Computed values

At the DFT (r2SCAN) level, Y2Rh3Zn14 in R-3m shows a ρ_calc of 7.87 g cm⁻³, a signed distance to the hull of all other phases (positive above) of 10 meV per atom, a cohesive energy Ec of 2.80 eV per atom and an electronic density of states at the Fermi level N(EF) of 0.45 per eV per atom. According to PET-OMATPES scaled to r2SCAN, in a cluster expansion on structures that the potential relaxed and DFT didn't, NiPtCuAl in P4/nmm (pair: Ni Pt) has a DFT-scaled disordering temperature from a machine-learning potential's cluster expansion of 960 K, a temperature of complete disorder from a cluster expansion fitted to a machine-learned potential and scaled to DFT of 1030 K, an antisite defect fraction xAS(1000 K) from a DFT-scaled MLFF cluster expansion of 34.8 % and an ordering energy ΔE_ord (CE of a machine-learned interatomic potential, with scaling to DFT) of 29 meV per atom.